DFT results

Ge₂HfO₈Ti (space group Cm, #8), neutral antisite Ti on the Ge sublattice (site 2 of 2), 36-atom cell | HSE06 | theoretical largest Eg near the Fermi energy 4.530 eV | theoretical ε(lowest unoccupied) − ε(highest occupied) 4.530 eV
FeO₅Ti₂ (space group Cmcm, #63) | HLE16 | magnetic moment per atom 0.50 μB per atom
Sc3MnS6 (space group R3), Hf substituting for Sc (site 1 of 3), 1 in 9 | r2SCAN | spin polarization ratio near the Fermi energy 98.40 % | net spin magnetisation per cell 13 μB | largest on-site spin moment 4.303 μB
In₅MgZr₂ (space group Pbam, #55) | HSE06 | DOS within ~0.4 eV of EF 0.341 states/eV per atom
CMo₂NTa₂ (space group P-3m1, #164), (11-20)-oriented surface, 9.3 Å film | PBEsol | work function φ 3.96 eV
Ba₂F₆Pb (space group Immm, #71) | r2SCAN | theoretical band gap Eg 5.38 eV
O₅Ta₂ (space group Cmmm, #65), S substituting for O (site 3 of 3), 1 in 30 | r2SCAN | ΔE_sub 4.11 eV
H₄PtSr (space group Immm, #71), neutral Cu in an interstitial position, 36-atom cell, from the pure elements | HSE06 (remark: doubtful: it includes the strain energy of another functional's geometry) | E_form 1.40 eV
Heusler AlHfNi₂ (space group Fm-3m, #225), Ga substituting for Hf, 1 in 8 | SevenNet-0 (machine-learned potential) | ΔE_sub 0.96 eV
baddeleyite-type TiO2 (space group P21/c), As substituting for Ti, 12.5% As | SOGGA (remark: doubtful) | net spin magnetisation per cell 0.377 μB | largest on-site spin moment 0.075 μB
BaCa2Ti2H14 (space group I4/mmm), neutral H vacancy (2-fold site), 38-atom cell, from the pure elements | PBEsol | E_form 0.93 eV
SrZrSb2O8 (space group Cmmm) | SevenNet-l3i5+D3(BJ) (machine-learned potential) | mean atomic volume 13.6 Å³/atom